First-principles data

[LAK on r2SCAN geometries] amorphous InGaZnO4 of low density (5.53 g/cm³), Ga atom (with a share of the trapped electrons; neighbours O at 1.88, 1.93 and 1.95 Å; nearest metal Zn at 2.55 Å; 1.63 Å from the defect) at an O vacancy (charge 0; the missing O was bonded to 1 In, 1 Ga and 2 Zn; nearest metals Ga at 1.6 Å, Zn at 1.8 Å, In at 2.2 Å, Zn at 2.6 Å and Ga at 3.5 Å) (remark: such values missed their lab check; a learned potential made the glass): ⁷¹Ga quadrupolar coupling constant C_Q = -26.4 MHz, EFG asymmetry parameter η = 0.66